TiSi (Pnma), Bi migration by the vacancy mechanism, on Si's site, paired with a vacancy of Si, axes b < c < a by optB86b-vdW on r2SCAN geometries (remark: not checked against measurements; an upper bound; activation energies built on it missed their lab check) -> migration energy along [010] 3.66 eV, upper bound on the barrier to 3D long-range migration, Em 4.24 eV, peak energy of the highest impurity–vacancy exchange step, measured from the most strongly bound impurity–vacancy pair 0.31 eV
diffusion of the pair of substitutional La and a vacancy on Hf sites along the (100) twin boundary in monoclinic HfO2, in the -5 charge state by DFT-r2SCAN (remark: this method missed its lab check; no finite-size charge correction) -> migration barrier along [010] 3.68 eV, migration barrier along [001] 3.58 eV, excess migration barrier over bulk for the easiest direction -0.02 eV
hexagonal AlV2C (P63/mmc, no. 194), interstitial Cr (Cr_i) diffusion by RPBE on r2SCAN geometries (remark: not checked against measurements) -> in-plane migration barrier, (001) plane 0.45 eV, upper bound on the barrier to 3D long-range migration, Em 4.21 eV, formation energy of the highest transition state for Cr migration, referenced to bulk Cr 4.29 eV
diffusion of the interstitial B along the Σ3 (112)[1-10] symmetric tilt grain boundary in L12 Al3Sc by RPBE (remark: not checked against measurements) -> migration barrier along [1-10] 1.23 eV